{"formula": "CsNbCl6", "sg": "R-3m, #166", "xc": "DFT (r2SCAN)", "remark": "doubtful", "harmonic average of the effective mass of holes over crystal directions [m0]": 2.146}
{"formula": "Rb2BaSrI6", "sg": "R3, #146", "xc": "DFT (r2SCAN)", "harmonic average of the effective mass of holes over crystal directions [m0]": 1.096, "max. Γ phonon freq. (computed cell) [1/cm]": 117.9}
{"formula": "SrCa2P2", "sg": "P-3m1, #164", "xc": "TASK", "harmonic average of the effective mass of holes over crystal directions [m0]": 1.035}
{"formula": "Li2HfCl6", "sg": "R-3, #148", "xc": "optB88-vdW", "harmonic average of the effective mass of holes over crystal directions [m0]": 1.203, "Voigt–Reuss–Hill shear modulus [GPa]": 12.47, "Hill Young's modulus EH [GPa]": 31.26, "second-order elastic constant C11 [GPa]": 51.99, "second-order elastic constant C12 [GPa]": 14.60}
{"formula": "Pb4Sn2S2Te3Se", "sg": "C2, #5", "xc": "HSE12", "remark": "doubtful", "harmonic average of the effective mass of holes over crystal directions [m0]": 0.126}
{"formula": "BaSr2CdTe4", "sg": "Cmmm, #65", "xc": "DFT (r2SCAN)", "harmonic average of the effective mass of holes over crystal directions [m0]": 0.411}
{"formula": "InGaSSe2", "sg": "Cc, #9", "xc": "HSE12s", "remark": "doubtful", "harmonic average of the effective mass of holes over crystal directions [m0]": 1.214}
{"formula": "BiSbV2O8", "sg": "P2, #3", "xc": "PBEsol+U", "harmonic average of the effective mass of holes over crystal directions [m0]": 1.354, "mixing enthalpy with respect to C2 BiVO4 and C2 SbVO4 [meV atom⁻¹]": 6.404}
{"formula": "Na2SiTeO6", "sg": "R3, #146", "xc": "hybrid DFT (HSE06)", "remark": "doubtful", "harmonic average of the effective mass of holes over crystal directions [m0]": 5.672}
{"formula": "Li2AlO2F", "sg": "P-3m1, #164", "xc": "DFT (r2SCAN)", "remark": "doubtful", "harmonic average of the effective mass of holes over crystal directions [m0]": 1.186}
{"formula": "LaAuS2", "sg": "Pnnm", "xc": "DFT (r2SCAN)", "remark": "doubtful", "harmonic average of the effective mass of holes over crystal directions [m0]": 0.806}
{"formula": "GaAsS3Se", "sg": "P1, #1", "xc": "DFT (r2SCAN)", "harmonic average of the effective mass of holes over crystal directions [m0]": 0.946}
{"formula": "CsRbAgSb", "sg": "P2_1/m, #11", "xc": "DFT (r2SCAN)", "harmonic average of the effective mass of holes over crystal directions [m0]": 1.923}
{"formula": "BaHN", "sg": "I4mm, #107", "xc": "OFR2", "harmonic average of the effective mass of holes over crystal directions [m0]": 0.756}
{"formula": "BeCd2Zn3Te6", "sg": "P3m1", "xc": "DFT (PBEsol)", "harmonic average of the effective mass of holes over crystal directions [m0]": 0.262, "Voigt–Reuss–Hill shear modulus [GPa]": 20.31, "Hill Young's modulus EH [GPa]": 53.32, "second-order elastic constant C11 [GPa]": 76.17, "second-order elastic constant C12 [GPa]": 32.11}
{"formula": "RbCdPO4", "sg": "I-4", "xc": "TASK", "remark": "doubtful", "harmonic average of the effective mass of holes over crystal directions [m0]": 5.455}
{"formula": "Rb4Pt2S2TeSe", "sg": "Cm", "xc": "DFT (r2SCAN)", "remark": "doubtful", "harmonic average of the effective mass of holes over crystal directions [m0]": 1.008}
{"formula": "In2CrN3", "sg": "C2/m, #12", "xc": "DFT (r2SCAN)", "remark": "doubtful", "harmonic average of the effective mass of holes over crystal directions [m0]": 0.598}
{"formula": "BeCd2ZnS4", "sg": "R3m", "xc": "SOGGA", "harmonic average of the effective mass of holes over crystal directions [m0]": 0.437}
{"formula": "BeCd4SSe4", "sg": "Imm2, #44", "xc": "DFT (PBEsol)", "harmonic average of the effective mass of holes over crystal directions [m0]": 0.209, "Voigt–Reuss–Hill shear modulus [GPa]": 18.72, "Hill Young's modulus EH [GPa]": 50.71, "Poisson's ratio (Voigt–Reuss–Hill average)": 0.354, "longitudinal acoustic velocity (polycrystalline average) [km s⁻¹]": 3.923}
{"formula": "LiAgAl2Te3Se", "sg": "Cm", "xc": "DFT (r2SCAN)", "remark": "doubtful", "harmonic average of the effective mass of holes over crystal directions [m0]": 0.608}
{"formula": "CsLiZnO2", "sg": "P3m1, #156", "xc": "TM", "remark": "doubtful: the cell isn't fully relaxed", "harmonic average of the effective mass of holes over crystal directions [m0]": 2.180}
{"formula": "Ba2CdSeO6", "sg": "Fm-3m", "xc": "DFT (r2SCAN)", "remark": "doubtful", "harmonic average of the effective mass of holes over crystal directions [m0]": 1.490}
{"formula": "Li2SiS3", "sg": "Cc, #9", "xc": "DFT (r2SCAN)", "remark": "doubtful", "harmonic average of the effective mass of holes over crystal directions [m0]": 2.277}